First-principles data

Formula, Space group, System, Functional, Result, measured
orthorhombic Ir3Si, Cmcm, -, r2SCAN meta-GGA, density 17.91 g cm⁻³; signed distance to the hull of all other phases (positive above) 220 meV atom⁻¹; E_coh per atom 6.71 eV/atom; electronic density of states at the Fermi level N(E_F) 0.78 per eV per atom, "Ir3Si (SeTl type, I4/mcm): density 18.52 g/cm³"
LaPt8, I4/mmm, -, r2SCAN meta-GGA, density 18.64 g cm⁻³; signed distance to the hull of all other phases (positive above) 249 meV atom⁻¹; E_coh per atom 5.79 eV/atom; electronic density of states at the Fermi level N(E_F) 1.04 per eV per atom, -
monoclinic lanthanum vanadate, -, -, r2SCAN meta-GGA, density 5.05 g cm⁻³; signed distance to the hull of all other phases (positive above) 10 meV atom⁻¹; E_coh per atom 6.59 eV/atom, -
tetragonal ScRh4In3, I4/mmm, -, r2SCAN meta-GGA, density 10.14 g cm⁻³; signed distance to the hull of all other phases (positive above) 0 meV atom⁻¹; E_coh per atom 4.85 eV/atom; electronic density of states at the Fermi level N(E_F) 0.38 per eV per atom, -
hexagonal CuHf3N2, P63/mmc, -, r2SCAN meta-GGA, density 12.61 g cm⁻³; signed distance to the hull of all other phases (positive above) 140 meV atom⁻¹; E_coh per atom 6.65 eV/atom; electronic density of states at the Fermi level N(E_F) 0.46 per eV per atom, -
orthorhombic TbCuGa2, Cmcm, -, r2SCAN meta-GGA, density 8.55 g cm⁻³; signed distance to the hull of all other phases (positive above) 37 meV atom⁻¹; electronic density of states at the Fermi level N(E_F) 0.40 per eV per atom, -
orthorhombic CaPbAl4O8, Imm2, -, r²SCAN+rVV10, density 4.52 g cm⁻³; signed distance to the hull of all other phases (positive above) 36 meV atom⁻¹; E_coh per atom 6.12 eV/atom, -
ScTi2N2, Immm, -, r²SCAN+rVV10, density 4.58 g cm⁻³; signed distance to the hull of all other phases (positive above) 52 meV atom⁻¹; E_coh per atom 6.48 eV/atom; electronic density of states at the Fermi level N(E_F) 0.51 per eV per atom, -
Mo54C, P-4m2, no spin, r2SCAN meta-GGA, density 10.10 g cm⁻³; E_coh per atom 5.61 eV/atom; electronic density of states at the Fermi level N(E_F) 0.591 per eV per atom, -
tetragonal Ca8Bi5Te, I-4, -, r²SCAN+rVV10, density 5.66 g cm⁻³; signed distance to the hull of all other phases (positive above) 0 meV atom⁻¹; E_coh per atom 3.53 eV/atom; electronic density of states at the Fermi level N(E_F) 0.44 per eV per atom, -
tetragonal MnAl2, P4/mmm, -, r2SCAN meta-GGA, density 3.95 g cm⁻³; signed distance to the hull of all other phases (positive above) 112 meV atom⁻¹; E_coh per atom 3.62 eV/atom; electronic density of states at the Fermi level N(E_F) 0.36 per eV per atom, -
monoclinic Ca7TiSn4Se16, C2/m, -, r2SCAN meta-GGA, density 4.43 g cm⁻³; signed distance to the hull of all other phases (positive above) 60 meV atom⁻¹; E_coh per atom 4.01 eV/atom, -